DFT results

CsCl-type barium monotelluride (at 300 K) was studied in r²SCAN+rVV10, where its frequency below which heat is carried in 100 nm grains (50%) equals 54 cm-1 and its frequency below which heat is carried in 100 nm grains (90%) equals 84 cm-1. Within r²SCAN, YScN2 (space group R-3m) (at 600 K) is found to have a frequency below which heat is carried in 100 nm grains (50%) of 150 cm-1 and a frequency below which heat is carried in 100 nm grains (90%) of 389 cm-1. Sr6CdHf(BO3)6 (space group R-3) (at 600 K) was studied in r²SCAN, where its frequency below which heat is carried in 100 nm grains (50%) equals 48 cm-1 and its frequency below which heat is carried in 100 nm grains (90%) equals 175 cm-1. Li2MgSiO4 (lithium magnesium orthosilicate) (space group P2_1/c) (at 300 K) was studied in r²SCAN, where its frequency below which heat is carried in 100 nm grains (50%) equals 106 cm-1 and its frequency below which heat is carried in 100 nm grains (90%) equals 227 cm-1. Within r²SCAN, Ca2ZnPN (space group P2_1/m) (at 300 K) is found to have a frequency below which heat is carried in 100 nm grains (50%) of 87 cm-1 and a frequency below which heat is carried in 100 nm grains (90%) of 207 cm-1. CoIn2GeO6 (space group R3) (at 600 K) was studied in r²SCAN+U, where its frequency below which heat is carried in 100 nm grains (50%) equals 76 cm-1 and its frequency below which heat is carried in 100 nm grains (90%) equals 199 cm-1. Within r²SCAN, MgCdZn2O4 (space group I-42m) (at 300 K) is found to have a frequency below which heat is carried in 100 nm grains (50%) of 70 cm-1 and a frequency below which heat is carried in 100 nm grains (90%) of 166 cm-1. YAlWO6 (space group P-31c) (at 600 K) was studied in r²SCAN, where its frequency below which heat is carried in 100 nm grains (50%) equals 75 cm-1 and its frequency below which heat is carried in 100 nm grains (90%) equals 235 cm-1.